Simulation summary

r2SCAN+rVV10 run on t-Hf₀.₅Zr₀.₅O₂ (110) slab in vacuum (P42/nmc, 2 cation layers), hkl for a, b, c = 3.6, 3.6, 5.2 Å, Hf and Zr on alternating planes, lateral lattice relaxed, per-area values on the as-cut area, no adsorbates (remark: not checked against measurements; the film left that phase as it relaxed, and what it became depends on the search) finished: vertical distance from cation layer 1 to cation layer 2, counted from the surface and averaged over the upper and lower faces = 2.402 angstrom